Computed values

MgZnSn2P4O16 [C2/m] was studied in MACE-MPA-0 (machine-learned potential), where its heat of formation equals -2.26 eV per atom.
La4YSn3 [I4/mcm] was studied in DFT (r2SCAN), where its heat of formation equals -0.85 eV per atom.
Ba2CuN2 [I4/mmm] was studied in r²SCAN+SOC, where its heat of formation equals -0.46 eV per atom.
Zn4Si4Bi6SbP [P1] was studied in DFT (PBEsol), where its heat of formation equals 0.17 eV per atom.
Within PET-OMAD-S (machine-learned potential), Sn2SiSe4 [Cm] is found to have a heat of formation of -0.37 eV per atom.
Within DFT (LDA), Ge8Se2TeS5 [Cm] (remark: doubtful: it includes the strain energy of another functional's geometry) is found to have a heat of formation of -0.30 eV per atom.
AgNb3O8 [Cm] was studied in optB86b-vdW (remark: doubtful: it includes the strain energy of another functional's geometry), where its heat of formation equals -2.47 eV per atom.
Cs2ZnSnTe2Se2 [C2] was studied in r²SCAN+D3(BJ)+SOC, where its heat of formation equals -0.88 eV per atom.
Within hybrid DFT (HSE06), BaSrHg4 [F-43m] (remark: doubtful: it includes the strain energy of another functional's geometry) is found to have a heat of formation of -0.41 eV per atom.
Within hybrid DFT (HSE06), Nb5Mo4 [I4/mmm] (remark: doubtful: it includes the strain energy of another functional's geometry) is found to have a heat of formation of -0.12 eV per atom.
Zr4TaS10 [C2/m] was studied in rVV10, where its heat of formation equals -1.57 eV per atom.
FeCu4S4 [I-42m] was studied in DFT (r2SCAN), where its heat of formation equals -0.40 eV per atom.
Within DFT (PBEsol), In3AlSb3As [Pm] is found to have a heat of formation of -0.09 eV per atom.
Y2CuS2Te2O14 [P-1] was studied in optPBE-vdW (remark: doubtful: it includes the strain energy of another functional's geometry), where its heat of formation equals -1.98 eV per atom.
Cs7NaTe8 [Cm] was studied in PET-OMat-S+D3(BJ) (machine-learned potential), where its heat of formation equals -0.84 eV per atom.
Within SCAN+rVV10, Au2In3Sb [P-4m2] is found to have a heat of formation of -0.29 eV per atom.